Calculated properties

amorphous SiO2 with 4.1 OH per nm², reaction O-H* + Ru(acac)3 → O-Ru(acac)2* + Hacac (Ru(acac)3 = tris(acetylacetonato)ruthenium) at a full inhibitor layer of (dimethylamino)trimethylsilane (bound by SiMe3(NMe2) + H* → SiC3H9* + C2H7N; 2.8 per nm²), less one molecule per cell,, 1.45 nm² cell, gas at 10 Pa by transition-state theory on rev-vdW-DF2//r2SCAN+rVV10 (remark: not checked against measurements; crowded by its periodic images; from a constrained structure, not a true saddle; one patch of a glass that a learned potential made; the slab has a lower form; the top may be a constrained point on the way into the layer; with estimated vibrations) => log10 of the net turnover frequency in s⁻¹ at 150 °C, neglecting competing reactions -21.2, log10 of the net turnover frequency in s⁻¹ at 250 °C, neglecting competing reactions -18.1, log10 of the net turnover frequency in s⁻¹ at 350 °C, neglecting competing reactions -15.9
amorphous Si3N4 with 4.3 NH2 and 4.3 NH per nm², reaction Ru(dmbd)(CO)3 → RuC9H10O3(NH2)* (in which the surface's Si-N bond parts, with what it took from the surface in brackets; Ru(dmbd)(CO)3 = tricarbonyl(2,3-dimethylbutadiene)ruthenium) at a full inhibitor layer of acetylacetone (enol) (bound by Hacac + NH2* → C5H7O2* + NH3; 3.4 per nm²), 1.16 nm² cell, gas at 10 Pa by transition-state theory on optB88-vdW//r2SCAN+rVV10 (remark: not checked against measurements; from a constrained structure, not a true saddle; its edge-sharing tetrahedra may be unusually reactive; one patch of a glass that a learned potential made; other bonds change too; the final products' energy is unknown; the slab has a lower form; with estimated vibrations) => log10 of the net turnover frequency in s⁻¹ at 150 °C, neglecting competing reactions -44.3, log10 of the net turnover frequency in s⁻¹ at 250 °C, neglecting competing reactions -36.5, log10 of the net turnover frequency in s⁻¹ at 350 °C, neglecting competing reactions -31.1
bare tungsten(110), reaction MoO2Cl2 → MoO2Cl* + Cl* at a full inhibitor layer of aniline (bound by aniline → C6H6N* + ½ H2; 2.0 per nm²), less one molecule per cell,, 1.48 nm² surface unit cell, gas-phase pressure of 10 Pa by transition-state theory on rev-vdW-DF2//r2SCAN+rVV10 (remark: not checked against measurements; an unconfirmed saddle; the product can fall back, so it assumes a further step that takes 1 s; with estimated vibrations) => log10 of the net turnover frequency in s⁻¹ at 250 °C, neglecting competing reactions 3.8, log10 of the net turnover frequency in s⁻¹ at 400 °C, neglecting competing reactions 3.1, log10 of the net turnover frequency in s⁻¹ at 550 °C, neglecting competing reactions 2.5
bare ruthenium(0001), reaction [C5H6O2]H* + MoO2Cl2 → [C5H6O2]MoOCl2(OH)* at a full inhibitor layer of acetylacetone (enol) (bound by Hacac → C5H7O2* + ½ H2; 2.5 per nm²), 1.57 nm² surface unit cell, gas-phase pressure of 10 Pa by transition-state theory on rev-vdW-DF2//r2SCAN+rVV10 (remark: not checked against measurements; the product can fall back, so it assumes a further step that takes 1 s; with estimated vibrations) => log10 of the net turnover frequency in s⁻¹ at 250 °C, neglecting competing reactions 3.9, log10 of the net turnover frequency in s⁻¹ at 400 °C, neglecting competing reactions 0.2, log10 of the net turnover frequency in s⁻¹ at 550 °C, neglecting competing reactions -2.2